Calculations on Ta4Mo2Re2O23 (space group R32) with hybrid DFT (HSE06) yield a theoretical minimum direct band gap of 2.85 eV.